First-principles data

Within rev-vdW-DF2, a 2D slab of TiHfN$_2$Cl$_2$ in No. 11 (1 layer thick) is found to have a cleavage energy of 0.24 J/m2. A 2D slab of SnVSe$_4$ in No. 12 (1 layer thick) was studied in PBE+D3(BJ), where its cleavage energy equals 0.47 J/m2. A 2D slab of GaIn$_2$Se$_4$ in No. 156 (1 layer thick) was studied in PBE+D3(BJ), where its cleavage energy equals 0.32 J/m2. Within PET-MAD-S 1.6+D3(BJ) (machine-learned potential), a 2D slab of In$_2$Te$_5$ in No. 36 (1 layer thick) is found to have a cleavage energy of 0.31 J/m2. A sheet of GaTe in R3m (2 layers) was studied in PBE+D3(BJ), where its cleavage energy equals 0.32 J/m2. A 2D slab of 2H-PbI$_2$ in No. 164 (1 layer thick) was studied in PBE+D3(BJ), where its cleavage energy equals 0.20 J/m2. A 2D slab of ordered Hf$_{0.8}$Zr$_{0.2}$Se$_2$ in No. 12 (1 layer thick) was studied in PET-OMAD-S+D3(BJ) (machine-learned potential), where its cleavage energy equals 0.72 J/m2. A 2D slab of 1T-TiSe$_2$ (2 monolayers) was studied in optB88-vdW, where its cleavage energy equals 0.43 J/m2. Within PET-MAD-S 1.6+D3(BJ) (machine-learned potential), a 2D slab of BiSbTe$_3$ in No. 160 (1 layer thick) is found to have a cleavage energy of 0.35 J/m2. A 2D slab of SnSSe in No. 12 (1 layer thick) was studied in PET-OMat-S+D3(BJ) (machine-learned potential), where its cleavage energy equals 0.33 J/m2. Within optB88-vdW, a sheet of PtS2 in P-3m1 (1 layer) is found to have a cleavage energy of 0.51 J/m2. Within PBE+D3(BJ), a 2D slab of GaIn$_3$Te$_2$Se$_2$ in No. 8 (2 monolayers) is found to have a cleavage energy of 0.29 J/m2. A 2D slab of GaS in No. 166 (1 layer thick) was studied in CHGNet 0.3.0+D3(BJ) (machine-learned potential), where its cleavage energy equals 0.38 J/m2. Within SevenNet-0+D3(BJ) (machine-learned potential), a sheet of InGaSSe in R3m (4 layers) is found to have a cleavage energy of 0.30 J/m2. A sheet of TaW3S8 in Cm (2 layers) was studied in PBE+D3(BJ), where its cleavage energy equals 0.62 J/m2. A 2D slab of PtSnS$_4$ in No. 10 (2 monolayers) was studied in LDA, where its cleavage energy equals 0.22 J/m2. A 2D slab of C in No. 166 (2 monolayers) was studied in r2SCAN+rVV10, where its cleavage energy equals 0.39 J/m2. Within rev-vdW-DF2, a 2D slab of InS in No. 194 (3 monolayers) is found to have a cleavage energy of 0.26 J/m2. A 2D slab of BiSbSTe$_2$ in No. 160 (2 monolayers) was studied in PBE+D3(BJ), where its cleavage energy equals 0.48 J/m2. A 2D slab of ZrTe$_2$ in No. 164 (1 layer thick) was studied in PBE+D3(BJ), where its cleavage energy equals 0.58 J/m2. A 2D slab of SnGeS$_2$Se$_2$ in No. 6 (3 monolayers) was studied in PBE+D3(BJ), where its cleavage energy equals 0.37 J/m2. Within LDA, a 2D slab of PtSnS$_2$Se$_2$ in No. 10 (2 monolayers) is found to have a cleavage energy of 0.28 J/m2. A sheet of ZrSSe in R3m (1 layer) was studied in PBE+D3(BJ), where its cleavage energy equals 0.42 J/m2. Within PBEsol+D3(BJ), a sheet of CdCl2 in R-3m (3 layers) is found to have a cleavage energy of 0.30 J/m2. Within PBE+D3(BJ), a 2D slab of AlGaO$_3$ in No. 160 (3 monolayers) is found to have a cleavage energy of 1.07 J/m2. Within PBE+D3(BJ), a 2D slab of berndtite (SnS$_2$) in No. 164 (3 monolayers) is found to have a cleavage energy of 0.34 J/m2. Within PBE+D3(BJ), a 2D slab of ordered InSe$_{0.5}$S$_{0.5}$ in No. 8 (2 monolayers) is found to have a cleavage energy of 0.31 J/m2. A 2D slab of SnCuO$_2$ in No. 99 (3 monolayers) was studied in PBE+D3(BJ), where its cleavage energy equals 0.39 J/m2. Within PBE+D3(BJ), a sheet of Sb4S3Te3 in Cm (2 layers) is found to have a cleavage energy of 0.42 J/m2. Within PBE+D3(BJ), a 2D slab of 1T-PtSSe (1 layer thick) is found to have a cleavage energy of 0.65 J/m2. A sheet of HfNI in R-3m (3 layers) was studied in PET-OMat-S+D3(BJ) (machine-learned potential), where its cleavage energy equals 0.39 J/m2. Within r2SCAN+D3(BJ), a 2D slab of CdI2-type SnSe$_2$ (2 monolayers) is found to have a cleavage energy of 0.30 J/m2.